| Formula | Symmetry | Theory | Result |
|---|---|---|---|
| B2 YIn(110) surface | Pm-3m | DFT-r2SCAN | surface energy per unit area 0.93 J/m² |
| Mg2BN2Br | C2/c | DFT-r2SCAN | magnetic moment per atom 0.00 μ_B/atom |
| Ga2Sn2S5 | Pna21 | DFT-r2SCAN | bulk modulus K 27 GPa |
| Na2CuF4(10-1) surface | P21/c | DFT-r2SCAN | surface energy per unit area 0.40 J/m² |